First-principles data

MACE-MPA-0 (machine-learned potential) gives RuTiAl2 [Fm-3m] (remark: doubtful: the cell is unstable against strain in DFT) a c11 of 113.6 GPa, a c12 of 174.0 GPa and a c44 of 86.38 GPa.
DFT-PBE predicts that RuNi [Pm3̄m] (remark: doubtful: the cell is unstable against strain in DFT) has a c11 of 219.1 GPa, a c12 of 266.9 GPa and a c44 of 189.2 GPa.